Simulation summary

## ScSi on Si(111)
r2SCAN results
interface energy per unit area: 1.04 J/m^2